Simulation summary

crystal	case	functional	Rh-O distance (bond that the reaction breaks) [Å]	Rh-O Mayer bond order (bond that the reaction breaks)	H-Si distance (bond that the reaction breaks) [Å]	H-Si Mayer bond order (bond that the reaction breaks)	Rh-Si distance (bond that the reaction forms) [Å]	Rh-Si Mayer bond order (bond that the reaction forms)
the transition state of the gas-phase silylation Rh(acac)(cod) + SiHCl3 → Rh(SiCl3)(cod) + Hacac	singlet path, step 2 of 2; Hacac: acetylacetone (enol), acac: acetylacetonate, cod: 1,5-cyclooctadiene	ωB97X-D3(BJ)	2.00	0.46	2.35	0.11	2.23	0.96